* InGaZnO$_4$ (amorphous, low density, 5.24 g/cm³), Zn atom (neighbours O at 1.97, 1.98, 2.11 and 2.31 Å; H at 1.74 Å; nearest metal Ga at 2.78 Å; 1.74 Å from the defect) at an O vacancy holding one H (charge +1; as H on metal; the missing O was bonded to 1 In and 2 Zn; nearest metals Zn at 1.8 Å, In at 2.2 Å, Zn at 2.9 Å, Ga at 3.1 Å and Ga at 3.2 Å): HSE06 ΔSCF on r2SCAN geometries (remark: not checked against measurements; a learned potential made the glass; without the cell's charged background, about 0.2 eV higher per unit of positive charge) ΔE$_B$(Zn 2p) with respect to the pristine-film Zn average 0.28 eV
* diamond cubic Si, N$_{\mathrm{Si}}$–Zn$_{\mathrm{Si}}$ complex, charge -1, atom: Zn with 3 Si at 2.34 Å and 1 N at 2.90 Å, part of the defect: r2SCAN ΔSCF (remark: such values missed their lab check, which had only other elements; one k-point can split like atoms by about 0.3 eV) Zn 2p core-level binding energy shift relative to substitutional Zn on the Si site in charge state -2 0.90 eV, initial-state component of the Zn 2p XPS chemical shift, referenced to zinc substituting for silicon in the -2 charge state 0.39 eV, final-state screening term in ΔE$_B$(Zn 2p) relative to Zn_Si(q = -2) 0.51 eV
* a-InZnO (In:Zn = 1:5), Zn atom (neighbours O at 1.98, 2.01 and 2.02 Å; H at 1.69 Å; nearest metal Zn at 2.79 Å; 1.68 Å from the defect) at an O vacancy holding one H (charge -1; as H on metal; the missing O was bonded to 4 Zn; nearest metals Zn at 1.8 Å, Zn at 1.9 Å, Zn at 2.1 Å, Zn at 2.7 Å and Zn at 3.1 Å): LAK ΔSCF on r2SCAN geometries (remark: not checked against measurements; a learned potential made the glass; it may ionize in a larger cell; metals trap two of the electrons, and in HSE06 such forms are almost never as stable as charge +1; without the cell's charged background, about 0.2 eV higher per unit of positive charge) ΔE$_B$(Zn 2p) with respect to the pristine-film Zn average 0.67 eV
* wurtzite ZnO (P63mc), vacancy of O, charge 0, atom: Zn with 3 O at 2.00 Å, 1.7 Å from the defect: HSE06 ΔSCF on r2SCAN geometries (remark: such values missed their lab check, which had only other elements) Zn 2p BE shift vs. pristine crystal 0.41 eV
* a-In–Ga–Zn–O with cation ratio In:Ga:Zn = 3:1:2, Zn atom (neighbours O at 1.84, 1.93 and 1.96 Å; nearest metal In at 2.84 Å; 2.28 Å from the defect) at an O vacancy (charge +2; the missing O was bonded to 1 In, 1 Ga and 2 Zn; nearest metals Zn at 2.3 Å, In at 2.7 Å, Zn at 2.7 Å, Ga at 2.9 Å and Ga at 3.3 Å): r2SCAN ΔSCF (remark: not checked against measurements; a learned potential made the glass; without the cell's charged background, about 0.2 eV higher per unit of positive charge) ΔE$_B$(Zn 2p) with respect to the pristine-film Zn average 0.61 eV
* a-In–Ga–Zn–O with cation ratio In:Ga:Zn = 1:3:2, Zn atom (with a share of the trapped electrons; neighbours O at 1.98, 1.99 and 2.02 Å; nearest metal Ga at 2.36 Å; 4.23 Å from the defect) at an O vacancy holding one H (charge -1; as H on metal; the missing O was bonded to 2 In, 1 Ga and 1 Zn; nearest metals Ga at 1.8 Å, In at 1.9 Å, Zn at 2.6 Å, In at 3.0 Å and Ga at 3.6 Å): r2SCAN ΔSCF (remark: not checked against measurements; a learned potential made the glass; it may ionize in a larger cell; metals trap two of the electrons, and in HSE06 such forms are almost never as stable as charge +1; without the cell's charged background, about 0.2 eV higher per unit of positive charge) ΔE$_B$(Zn 2p) with respect to the pristine-film Zn average -0.83 eV
* a-InZnO (In:Zn = 1:1), Zn atom (neighbours O at 1.95, 2.00, 2.01 and 2.05 Å; nearest metal In at 3.00 Å), defect-free, quenched sample 2: r2SCAN ΔSCF (remark: not checked against measurements; a learned potential made the glass) ΔE$_B$(Zn 2p) with respect to the pristine-film Zn average 0.32 eV
* a-In–Ga–Zn–O with cation ratio In:Ga:Zn = 1:1:2, Zn atom (neighbours O at 1.98, 1.99 and 2.01 Å; H at 1.67 Å; nearest metal Zn at 2.73 Å; 1.67 Å from the defect) at an O vacancy holding one H (charge +1; as H on metal; the missing O was bonded to 1 In, 1 Ga and 2 Zn; nearest metals Zn at 1.9 Å, Zn at 1.9 Å, In at 2.3 Å, Ga at 2.9 Å and Ga at 3.6 Å): r2SCAN ΔSCF (remark: not checked against measurements; a learned potential made the glass; without the cell's charged background, about 0.2 eV higher per unit of positive charge) ΔE$_B$(Zn 2p) with respect to the pristine-film Zn average 0.42 eV